Computed values

When RuCuAg (space group I4mm) is calculated with GGA-PBEsol, the lattice constant a is 2.621 Å and the lattice constant c is 12.05 Å.

We ran GGA-PBEsol on CoCu2 (space group C2/m) and found that its lattice constant a is 12.98 Å, its lattice constant b is 2.470 Å, its lattice constant c is 4.368 Å, its density is 9.352 g/cm³, its mean distance to the nearest neighbour is 2.438 Å and its β of the conventional cell is 109.4 °.

We ran GGA-PBEsol on TaNbN2 (space group Pmm2) and found that its lattice constant a is 2.930 Å, its lattice constant b is 8.596 Å and its lattice constant c is 5.074 Å.

When Al substituting for Ge in GeSiO4 (space group P-421m) (1 in 4) is calculated with LDA, the lattice constant a is 4.263 Å, the lattice constant c is 5.543 Å, the mean distance from the doped site to its 6 nearest neighbours is 1.869 Å and the change in volume per atom is -0.477 %.